Tl3Tb2HoSe6 in C2/m by r2SCAN+rVV10 => per-atom electron population of the occupied Tl(6s) states 1.9, centroid of the occupied Tl 6s PDOS (E_VBM = 0) -4.99 eV, per-atom electron population of the occupied Tl(6p) states 0.9, per-atom electron population of the occupied Tb(5d) states 1.8, per-atom electron population of the occupied Ho(5d) states 1.8, per-atom electron population of the occupied Se(4p) states 4.6
LaIn4SnS8 in R3m by r2SCAN+rVV10 => per-atom electron population of the occupied La(5d) states 1.5, per-atom electron population of the occupied La(4f) states 0.2, normalized first moment of the occupied La 4f projected density of states about E_F -2.78 eV, per-atom electron population of the occupied In(5s) states 1.0, normalized first moment of the occupied In 5s projected density of states about E_F -6.79 eV, per-atom electron population of the occupied In(5p) states 1.5